DFT results

| Compound | Space group | Case | Functional | Result |
|---|---|---|---|---|
| Ga4P2SbAs | Cm | superlattice with 1/1 periodicity | PBEsol | average distance from As to its 4 nearest neighbors 2.460 Å; average distance from Sb to its 4 nearest neighbors 2.564 Å |
| In3AlAs2P2 | Cm | superlattice with 4/4 periodicity | PBEsol | average distance from As to its 4 nearest neighbors 2.579 Å; average distance from P to its 4 nearest neighbors 2.514 Å |
| MnCoAs2P2 | P2/m | superlattice with 1/1 periodicity | PBEsol | average distance from As to its 4 nearest neighbors 2.338 Å; average distance from P to its 4 nearest neighbors 2.311 Å |
| TiGaAl2Sb2As2 | Pmm2 | superlattice with 4/4 periodicity | PBE | average distance from As to its 4 nearest neighbors 2.530 Å |
| ordered Ga0.5Al0.5As | Cm | - | PBEsol | average distance from As to its 4 nearest neighbors 2.456 Å |